Calculations on Sc4FeZn3 (space group No. 123) with HSE06 yield a calculated band gap of 0.00 eV. Calculations on ScZrCoSi2 (space group No. 12) with TPSS (remark: doubtful: it includes the strain energy of another functional's geometry) yield an energy of formation of -0.91 eV per atom. Calculations on TaNb7 (space group I4/mmm) with GFN1-xTB (tight binding) yield a lowest optical phonon at the zone centre (negative if imaginary) of 93.38 cm⁻¹. With PET-MAD-S 1.6 (machine-learned potential), we obtain for Zr2Zn3Al3 (space group No. 47) (-0.75% biaxial strain in the (100) plane) a volume of 16.4 Å³ per atom. Calculations on C4H6 (space group No. 12) (-2.25% biaxial strain in the (001) plane, other dimensions held) with HISS yield a calculated band gap of 6.64 eV. Calculations on RbFeF6 (space group R-3m) (spins parallel) with WC yield a largest spin moment on one atom of 2.349 μB. Calculations on ordered CaS0.25Se0.75 (space group No. 65) with PET-OMAD-S (machine-learned potential) yield a shear modulus (Hill average) of 34.33 GPa, a Young's modulus (Hill average) of 84.43 GPa, a Poisson's ratio (Hill average) of 0.230, a longitudinal speed of sound in a polycrystal of 5.186 km/s, a transverse speed of sound in a polycrystal of 3.071 km/s and an elastic Debye temperature of 348.8 K. With rSCAN, we obtain for Rb3VSeTe3 (space group R3m) (remark: doubtful: it includes the strain energy of another functional's geometry) an energy of formation of -0.97 eV per atom.